Calculated properties

formula, symmetry, functional, remark, result
NbO₆SrW, Amm2, r2SCAN, the magnetic order is undecided, magnetic moment 0.05 μB per atom
F₂SSn, P3m1, r2SCAN+rVV10, -, formation energy per atom -1.75 eV/atom
Al₂Au₂Zr, F4̄3m, r2SCAN, -, magnetic moment 0.00 μB per atom
Bi₂NiSe₅Sr, P1̄, r2SCAN, -, largest site-resolved magnetic moment 0.57 Bohr magnetons; spontaneous magnetization 0.00 T; absolute DOS spin polarization at E_F 0.00 %
Y2TiSnO6, R-3, r2SCAN+rVV10, -, calculated E_g^dir 2.69 eV
Ca₂O₆OsSc, P2₁/c, HSE06, -, calculated E_g^dir 2.39 eV
CaMgTe₂, R3̄m, fully quasi-harmonic phonons in HSE06 (with r2SCAN's k-mesh correction), -, "average linear thermal expansion coefficient at room temperature (HSE06, full QHA) 20.4 ppm/°C"
Zr4PtGa3, Imm2, the RPA on formation and cohesion (on r2SCAN's orbitals), -, RPA cohesive energy 5.45 eV/atom
AuF₃Sn, P2₁, r2SCAN+rVV10, -, formation energy per atom -2.06 eV/atom
LiGa6As9, F-43m, r2SCAN, -, bulk modulus 60 GPa
Ga₄O₃, P2₁2₁2₁, r2SCAN, -, magnetic moment 0.00 μB per atom
Be₃MgO₄, P2₁, r2SCAN, -, magnetic moment 0.00 μB per atom